First-principles data

| Compound | Symmetry | System | Method | Remark | Formation energy change ΔE_form of the defect in charge state 0 for a -1.5% hydrostatic change in cell volume [meV] | Formation energy change ΔE_form of the defect in charge state 0 for a +1.5% hydrostatic change in cell volume [meV] | Formation enthalpy change of the defect in charge state 0 with -2% equibiaxial strain in the (001) plane [meV] | Formation enthalpy change of the defect in charge state 0 with +2% equibiaxial strain in the (001) plane [meV] | Formation enthalpy change of the defect in charge state 0 with uniaxial loading along [100] to -1% strain, preferred orientation [meV] | Formation enthalpy change of the defect in charge state 0 with uniaxial loading along [100] to +1% strain, preferred orientation [meV] |
|---|---|---|---|---|---|---|---|---|---|---|
| 4H-SiC | P63mc | P on C's site next to interstitial F, in its lowest form at each charge | HSE06 | not checked against measurements | 433 | -420 | 1021 | -974 | 188 | -200 |